We ran AM05 on Y4Hf3Si3O18 (space group Cm, No. 8) (remark: doubtful: it includes the strain energy of another functional's geometry) and found that its energy of formation is -3.2 eV per atom.